Compound	Symmetry	Case	Method	Remark	Result	measured
AlGaAs2	#8	+1.6% uniaxial strain along [100], other dimensions held	PW91	-	hole conductivity effective mass (directional harmonic mean) 0.149 m0	-
LaBiAl2O6	P42/mcm	-	r2SCAN meta-GGA	-	hole conductivity effective mass (directional harmonic mean) 1.061 m0; E − E(I-42m ordering) 3.093 meV per atom	-
LuAl3O6	R3	-	mBJ	doubtful	hole conductivity effective mass (directional harmonic mean) 2.622 m0	-
potassium tungstate (K2WO4)	#12	at 9 GPa	DFT (PBEsol)	doubtful	hole conductivity effective mass (directional harmonic mean) 5.704 m0	-
ZrZnI6	#146	+3% shear strain between [11-20] and [1-100]	DFT-LDA	-	hole conductivity effective mass (directional harmonic mean) 0.544 m0; strain energy 1.129 meV per atom; τ 0.355 GPa	-
Sn2ScKO6	#38	-	DFT (PBEsol)	-	hole conductivity effective mass (directional harmonic mean) 1.562 m0	-
CdCl2-type nickel chloride	-	-	rev-vdW-DF2	-	hole conductivity effective mass (directional harmonic mean) 1.244 m0; maximum site-projected spin moment 1.422 μ_B	ordered moment 2.11 μB (CdCl2 type, for Ni)
MoCrO6	-	nanosheet, +0.5% biaxial strain in its plane	DFT (PBEsol)	-	hole conductivity effective mass (directional harmonic mean) 1.222 m0; strain energy -0.019 meV per atom; mean in-plane stress (σxx + σyy)/2 (negative in compression) 0.400 N/m	-
SnGe5N8	#6	-	LAK	doubtful	hole conductivity effective mass (directional harmonic mean) 5.152 m0	-
HgMg3S4	#156	on the lattice of Cd3HgS4	r2SCAN meta-GGA	-	hole conductivity effective mass (directional harmonic mean) 0.501 m0	-
gallium phosphate (GaPO4)	#20	-1.6% uniaxial strain along [010]	DFT-LDA	-	hole conductivity effective mass (directional harmonic mean) 3.517 m0	-
NaNbS3	R3c	-	DFT (PBEsol)	-	hole conductivity effective mass (directional harmonic mean) 0.813 m0	-
Al4Sb3Bi	#25	-	DFT (PBEsol)	-	hole conductivity effective mass (directional harmonic mean) 0.130 m0	-
KBaPbNbO6	F-43m	-	DFT (PBEsol)	doubtful	hole conductivity effective mass (directional harmonic mean) 1.414 m0	-
Ga2Sc2YN5	#44	on the lattice of YSc2In2N5	r2SCAN+rVV10+SOC	-	hole conductivity effective mass (directional harmonic mean) 0.523 m0	-
double perovskite InAgCs2F6	-	-1.5% uniaxial strain along [001]	DFT (PBE)	doubtful	hole conductivity effective mass (directional harmonic mean) 1.898 m0	-
SnSr3Se	#156	-	DFT (PBEsol)	-	hole conductivity effective mass (directional harmonic mean) 0.573 m0	-
PbHfSrBaO6	#25	-	r2SCAN meta-GGA	doubtful	hole conductivity effective mass (directional harmonic mean) 1.247 m0	-
Ti2CaBaO6	#225	+2.4% biaxial strain in the (001) plane	DFT (PBEsol)	-	hole conductivity effective mass (directional harmonic mean) 1.130 m0; strain energy 14.49 meV per atom; average in-plane normal stress (+ tensile, − compressive) 7.946 GPa	-
Sn3GeO8	C2/m	-1.5% uniaxial strain along [100]	DFT (PBEsol)	-	hole conductivity effective mass (directional harmonic mean) 5.288 m0	-
AlLuSc2O6	#187	-	vdW-DF-cx	-	hole conductivity effective mass (directional harmonic mean) 1.148 m0	-
cubic RbPbBr3	Pm-3m	at 4 GPa	DFT (PBE)	-	hole conductivity effective mass (directional harmonic mean) 0.096 m0	-
ZrHf2SiO8	#3	-	r2SCAN meta-GGA	doubtful	hole conductivity effective mass (directional harmonic mean) 3.074 m0	-
α-BeCl2	Ibam	+4.5% uniaxial strain along [001], other dimensions held	rev-vdW-DF2	-	hole conductivity effective mass (directional harmonic mean) 2.641 m0; strain energy 9.241 meV per atom; uniaxial stress (tension positive) 3.179 GPa	-